{"compound": "amorphous InGaZnO4", "system": "O atom (bonded to 1 In, 1 Ga and 2 Zn; to 1 Ga and 2 Zn without the defect; 2.64 Å from the defect) at an O vacancy holding two H (charge 0; as two H on metals; the missing O was bonded to 3 In and 1 Zn; nearest metals Zn at 1.9 Å, In at 2.2 Å, In at 2.2 Å, In at 2.3 Å and Zn at 3.0 Å)", "method": "r²SCAN", "remark": "not checked against measurements; a learned potential made the glass; with the core hole its sign may differ", "initial-state O 1s binding-energy shift (relative to its element's mean in the defect-free film) [eV]": 0.45, "initial-state O 1s binding-energy shift (relative to the same atom without the defect) [eV]": 0.02}